crystal; space group; system; functional; remark; result
TaSiC2; P3m1; -; PW91; -; mean density of states in a window of roughly ±0.4 eV centred on E_F 0.334 states/eV per atom
NbVN2; Pmm2; Ta replacing vanadium (Ta_V), 1/8 substitution; r2SCAN; -; substitutional energy -0.21 eV
Ti3CuAl2(001) surface; P2/m; 13.6 Å slab; PBEsol; -; net magnetic moment μ 0.20 μB per atom
NiSiAs(110) surface; F-43m; 3.9 Å slab; LDA; -; calculated energy gap 0.00 eV
Pt5InAs; P4/mmm; neutral Pt on the As site (PtAs), 28-atom simulation cell, with respect to the elemental phases; PBE; -; E_form 2.10 eV
Ga3Al3As5Sb; P3m1; Ge substituting for Ga (site 3 of 3), 11.1% Ge; HSEsol; -; calculated E_gap (HOMO-LUMO) 0.000 eV
Sn2Sb2Te5; Cm; Bi replacing Te (BiTe) (site 3 of 5), 1/20 substitution; r2SCAN; doubtful: the cells may differ in a second way, such as a distortion that only some of them made, so their differences needn't come from the stated change; "length of lattice vector a 13.91 Å; lattice parameter b 6.240 Å; lattice constant c 9.842 Å; volume change per atom 0.269 %"
MoGeSi; I4mm; -; LDA; -; mean density of states in a window of roughly ±0.2 eV centred on E_F 0.147 states/eV per atom
VSn2PtS8; P2; -; MACE-MPA-0 (machine-learned potential); doubtful: it includes the strain energy of another functional's geometry; enthalpy of formation -0.44 eV per atom
BN (boron nitride); Fmm2; 2D sheet, 5L; HSE06@PBE; -; valence band maximum below the vacuum level 6.67 eV
SnSiO4; C2221; neutral Si vacancy (VSi), 24-atom simulation cell, with respect to the elemental phases; SCAN; doubtful: it includes the strain energy of another functional's geometry; E_form 15.02 eV
zinc blende gallium antimonide(110) surface; -; 4.3 Å slab; SCAN; doubtful: it includes the strain energy of another functional's geometry; specific surface energy 0.49 J/m2